compound; symmetry; case; theory; remark; result
TaW4Mo3; No. 47; -; HSE06 hybrid DFT; -; density of states within about 0.4 eV of the Fermi energy 0.338 states/eV per atom
Ni5Co2Cu4; No. 8; -; HSE06 hybrid DFT; -; "density of states within about 0.4 eV of the Fermi energy 0.296 states/eV per atom; electron spin polarization in an energy window around E_F -26.98 %; largest single-site spin moment (m_max) 2.207 μ_B"
LaAl3Ge2; No. 194; -; N12; -; density of states within about 0.4 eV of the Fermi energy 0.460 states/eV per atom
L12 Au3Cu; -; substitutional tin on the gold site, 1 in 24; r2SCAN+SOC; -; density of states within about 0.4 eV of the Fermi energy 0.301 states/eV per atom
Fe2NiZnN; No. 123; substitutional manganese on the nickel site, 16.7% Mn; DFT (PBEsol); -; "density of states within about 0.4 eV of the Fermi energy 0.869 states/eV per atom; electron spin polarization in an energy window around E_F -20.59 %; cell spin magnetic moment 21.08 μ_B; largest single-site spin moment (m_max) 1.696 μ_B"
Ca6InO8; Fm-3m; -; DFT-LDA; -; density of states within about 0.4 eV of the Fermi energy 0.644 states/eV per atom
MgScHfFe; P4mm; neutral Hf interstitial, 32-atom cell; DFT (PBEsol); doubtful: a label or description may not fit the structure that was computed; density of states within about 0.4 eV of the Fermi energy 0.840 states/eV per atom
titanium(III) oxide (Ti2O3); No. 71; substitutional zirconium on the titanium site, 12.5% Zr; HSE06 hybrid DFT; doubtful: the run may have ended in a false, metastable or unconverged electronic or spin state; density of states within about 0.4 eV of the Fermi energy 0.206 states/eV per atom
ZrTiN2; P4mm; -; DFT (PBEsol); -; density of states within about 0.4 eV of the Fermi energy 0.391 states/eV per atom
Ta3WC2N2; No. 25; -; r2SCAN+SOC; -; density of states within about 0.4 eV of the Fermi energy 0.369 states/eV per atom
GdPdCd; No. 189; substitutional yttrium on the gadolinium site, 16.7% Y; PBEsol+SOC; -; "density of states within about 0.4 eV of the Fermi energy 1.020 states/eV per atom; cell spin magnetic moment 35.71 μ_B; largest single-site spin moment (m_max) 6.779 μ_B; maximum absolute site-resolved orbital moment m_orb 0.086 μ_B"
TaW4Ge2Si8; No. 139; substitutional gallium on the germanium site, 25% Ga; r2SCAN meta-GGA; -; density of states within about 0.4 eV of the Fermi energy 0.177 states/eV per atom
YHfCu4; No. 123; substitutional silver on the copper site (10-fold site), 6.25% Ag; DFT (PBEsol); -; density of states within about 0.4 eV of the Fermi energy 0.399 states/eV per atom
Sn8Ge3Si5; Pm; As substituting for Sn (site 2 of 8), 1 in 16; r2SCAN meta-GGA; -; density of states within about 0.4 eV of the Fermi energy 0.159 states/eV per atom
Pt2BiSb; No. 187; -; rMS-RPBEl; -; density of states within about 0.4 eV of the Fermi energy 0.490 states/eV per atom
1T-titanium diselenide; No. 164; substitutional hafnium on the titanium site, 25% Hf; r2SCAN+D3(BJ); -; density of states within about 0.4 eV of the Fermi energy 0.242 states/eV per atom
Ru2PtCoAl4; No. 123; substitutional iron on the ruthenium site (site 1 of 2), 1 in 8; MS0; -; "density of states within about 0.4 eV of the Fermi energy 0.284 states/eV per atom; electron spin polarization in an energy window around E_F -13.54 %; cell spin magnetic moment 4.646 μ_B; largest single-site spin moment (m_max) 1.249 μ_B"
Y5InSe4; No. 87; -; r2SCAN+SOC; -; density of states within about 0.4 eV of the Fermi energy 0.341 states/eV per atom
CsCo3O6; No. 12; -; DFT (PBEsol); -; "density of states within about 0.4 eV of the Fermi energy 0.685 states/eV per atom; electron spin polarization in an energy window around E_F -57.41 %; largest single-site spin moment (m_max) 0.524 μ_B"
PtAg3; No. 221; substitutional bismuth on the platinum site, 1 in 8; r2SCAN+D3(BJ); -; density of states within about 0.4 eV of the Fermi energy 0.254 states/eV per atom
Sc5NO5; No. 12; -; DFT (PBEsol); -; density of states within about 0.4 eV of the Fermi energy 0.239 states/eV per atom
Pt4SSe7; No. 156; substitutional antimony on the platinum site (site 4 of 4), 1 in 12; r2SCAN+SOC; -; density of states within about 0.4 eV of the Fermi energy 0.187 states/eV per atom
TiNb3Mo4; No. 47; substitutional hafnium on the niobium site (site 1 of 2), 16.7% Hf; r2SCAN meta-GGA; doubtful; density of states within about 0.4 eV of the Fermi energy 0.998 states/eV per atom
AgSb; P21/m; -; r2SCAN meta-GGA; -; density of states within about 0.4 eV of the Fermi energy 0.422 states/eV per atom